## monoclinic Sr2CaAl2P4 (C2/m, No. 12), at T = 600 K
r2SCAN meta-GGA results
median MFP of heat-carrying phonons: 8.5 nm
median v_g of heat-carrying phonons: 2.8 km/s
median phonon lifetime (heat-carrying modes): 3.2 ps

## Y2P4O13 (C2221)
r2SCAN meta-GGA results
gravimetric heat capacity at constant volume (298 K): 0.594 kJ/(kg K)

## monoclinic Ba3BiO6 (P21/c, No. 14)
r2SCAN meta-GGA results
formation energy from the elements: -2.13 eV/atom

## rhombohedral Y2(CN2)3 (R-3c, No. 167)
r2SCAN meta-GGA results
distance between the nearest carbon and nitrogen atoms: 1.22 Å
distance between the nearest yttrium and nitrogen atoms: 2.34 Å

## cinnabar-type HgSe (P3221, No. 154)
r2SCAN+rVV10 results
sum of the elastic compliance constants s11 and s12 at 0 K: 26.3 1/TPa
elastic compliance constant s13 at T = 0 K: -9.66 1/TPa
elastic compliance constant s33 at T = 0 K: 26.5 1/TPa

## orthorhombic MgZnPdO4 (Imma, No. 74)
r2SCAN meta-GGA results
wavenumber shift per unit pressure of the highest-lying mode: 5.5 cm-1/GPa
γ_i of the highest-frequency mode: 1.33
minimum mode Grüneisen parameter γ_min (ω ≥ 50 cm-1): -0.43
bulk modulus of elasticity: 159 GPa

## tetragonal Cu4SiP8 (I41/a, No. 88), electrons in the conduction band
r2SCAN+SOC results
Seebeck coefficient S at T = 900 K and doping concentration 1e+18 cm⁻³: -726 μV/K
Seebeck coefficient S at T = 900 K and doping concentration 1e+19 cm⁻³: -534 μV/K
Seebeck coefficient S at T = 900 K and doping concentration 1e+20 cm⁻³: -338 μV/K
Seebeck coefficient S at T = 900 K and doping concentration 1e+21 cm⁻³: -153 μV/K

## triclinic CuS2O6F2 (P-1, No. 2)
r2SCAN+rVV10 and HSE06 results
ε_inf: 2.37
ionic dielectric constant ε_ion: 1.86
RI: 1.54
birefringence magnitude: 0.112
reflectance in the transparent region below the gap: 0.045
α_e: 10.5 Å³ per formula unit